Computed values

formula & system & method & remark & surface excess energy per unit area relative to the parent crystal, averaged over both sides [J/m2] & excess energy over the monoclinic bulk crystal (space group P21/c) [meV per cation] \\
\hline
unsupported (100) nanosheet comprising 2 cationic layers of orthorhombic Pca21-Hf$_{0.5}$Zr$_{0.5}$O$_{2}$ & alternating hafnium and zirconium planes, polar c axis, lattice relaxed in the film plane, areas taken as cut, both faces bare and named by the polarization as cut & one-shot HSE06 on r2SCAN+rVV10 orbitals and geometries & not checked against measurements; the film left that phase as it relaxed, and what it became depends on the search & 0.663 & 593.5 \\